Computed values

HSE06 on r2SCAN geometries predicts that an O atom (bonded to 1 In and 2 Ga at 1.82 to 2.20 Å) in amorphous InGaZnO₄ with a low mass density of 5.53 g cm⁻³ (sample 1, generated by quenching, no defect introduced) (remark: such values missed their lab check; a learned potential made the glass) has a ¹⁷O quadrupolar coupling constant C_Q of 6.54 MHz.